DFT results

Compound  Space group  Case  Functional  Remark  Result
zincblende Si0.5Ge0.5  -  germanium–silicon divacancy (V_Ge–V_Si), ordered alloy structure  DFT-HSE06  v_Ge–v_Si(0) can rearrange into a lower defect; v_Ge–v_Si can rearrange into a lower defect  transition level above valence band (+1/0) 0.10 eV; transition level below conduction band (+1/0) 1.00 eV; transition level above valence band (0/-1) 0.37 eV; transition level below conduction band (0/-1) 0.72 eV
4H-carborundum  #186  -  DFT-r2SCAN  -  nearest neighbours (Si–C) 1.88 Å
Mg2CdO3  P-3m1  Cl on O's site, site 2d at 1/3 2/3 0.81, in the growth that favours it most  r²SCAN with HSE06 band edges  further charges may be stable  formation energy with Fermi level at valence band top (charge +1) 0.11 eV; formation energy with Fermi level at valence band top (charge 0) 3.73 eV
Sr(InxY1−x)2O4 (x = 0.25)  #62  random mixed crystal  DFT-r2SCAN  -  formation energy -3.3 eV per atom
beta-trisilicon tetranitride  -  C–Si complex (C_N–Si_N)  DFT-HSE06  the host may rearrange around C_N–Si_N(+4); C_N–Si_N(+4) may not be converged; the host may rearrange around C_N–Si_N(+2)  transition level above valence band (+4/+2) 0.06 eV; transition level below conduction band (+4/+2) 5.72 eV
orthorhombic CrCuNa2F7(001) surface  #62  2 F termination above NaCr  r²SCAN+U  -  mean surface energy 0.57 J/m²; empty surface states below conduction bottom 0.63 eV; mean tensile surface stress averaged over directions 0.2 N/m
rhombohedral silver(I) nitrate  #161  Ca substituting for Ag (Ca_Ag), in equilibrium with the competing phases the host would decompose into  r²SCAN with HSE06 band edges  further charges may be stable  formation energy with Fermi level in mid gap 1.06 eV
ilmenite-type zinc metatitanate  #148  -  DFT-r2SCAN  -  nearest neighbours (Ti–O) 1.87 Å; nearest neighbours (Zn–O) 2.02 Å
RhIn1−xMnx (x = 0.5)  #221  random mixed crystal  DFT-r2SCAN  -  mixing energy -25.5 meV/atom; interaction parameter -0.204 eV per shared site; net spin moment 0.00 μB/atom; density 10.2 g/cm³; volume above Vegard's law 0.7 %
monoclinic HfO2  P21/c  interstitial Ar  r²SCAN with HSE06 band edges  -  unpaired electrons (charge +2) 0.00; unpaired electrons (charge 0) 0.00; unpaired electrons (charge -1) 1
Ca2Mg(PO4)2·2H2O  P-1  Mg on Ca's site  r²SCAN with HSE06 band edges  further charges may be stable  zero phonon line (electron capture at charge +1) 6.16 eV; relaxation energy (electron capture at charge +1) 1.41 eV; mean phonon energy (electron capture at charge +1) 95 meV; lower bound on the Huang Rhys factor (electron capture at charge +1) 14.8; classical barrier to nonradiative capture (electron capture at charge +1) 4.03 eV; emission peak if radiative (electron capture at charge +1) 4.76 eV
AgP15  P-1  Ge on P's site, site 2i at 0.37 0.55 0.63  r²SCAN+rVV10 with HSE06 band edges  -  unpaired electrons (charge 0) 1; unpaired electrons (charge -1) 0.00
smithsonite (zinc(II) carbonate)  #167  (10-17) surface plane, half a layer of ZnO2 termination above CO and ZnO2  DFT-r2SCAN  -  outer atoms move out from slab middle (Zn) -0.69 Å; outer atoms move out from slab middle (O) -0.07 Å
BiSc(BO3)2  R-3  Bi vacancy  DFT-HSE06  -  transition level above valence band (+1/-1) 0.67 eV; transition level below conduction band (+1/-1) 4.46 eV; transition level above valence band (-1/-3) 0.83 eV; transition level below conduction band (-1/-3) 4.29 eV
rhombohedral ZnLa3N(01-12) surface  #167  La termination above N  r²SCAN+rVV10  -  work function 2.8 eV
corundum (aluminium oxide)  -  vanadium substituting for Al  DFT-HSE06  -  emission width at 300 K (hole capture at charge -1) 0.78 eV
monoclinic ordered Cu2Hg0.6Zn0.4SnS4(11-4) surface  #5  Hg3Zn2Sn5S10 termination above Cu10S10  DFT-r2SCAN  -  work function 5.3 eV
orthorhombic boron thiophosphate  #23  Ge substituting for B (Ge_B)  r²SCAN+rVV10 with HSE06 band edges  -  emission width at 300 K (hole capture at charge 0) 0.38 eV
tetragonal ordered Hg0.5Zn0.5Se  #122  native Se interstitial (Se_i)  r²SCAN+rVV10 with HSE06 band edges  -  unpaired electrons (charge +2) 0.00; unpaired electrons (charge +1) 1; unpaired electrons (charge 0) 0.00
triclinic lutetium digermanate  #2  hole trapped by its own lattice distortion  DFT-r2SCAN  -  trapping energy 0.93 eV; level above valence band 2.26 eV; distortion energy 1.33 eV; hopping barrier 0.47 eV
orthorhombic ordered Mg0.75Hg0.25O  #65  native Hg interstitial (Hg_i), in equilibrium with the competing phases the host would decompose into  r²SCAN with HSE06 band edges  further charges may be stable  formation energy with Fermi level in mid gap 5.81 eV
BaSrCu2Se2F2  P4mm  N on Se's site, site 1a at 0 0 0.5, in the growth that favours it most  r²SCAN with HSE06 band edges  -  formation energy with Fermi level at valence band top (charge +1) 3.62 eV; formation energy with Fermi level at valence band top (charge 0) 3.96 eV; formation energy with Fermi level at valence band top (charge -1) 5.03 eV
Ba3Sb4  Fdd2  (130) surface, ending in Sb over Sb and 3 Ba  r²SCAN+rVV10  -  surface energy 0.5 J/m²
orthorhombic Hg2MgS3(110) surface  #36  HgS termination above HgS, from the bulk band edges  r²SCAN+rVV10  -  ionization potential 5.5 eV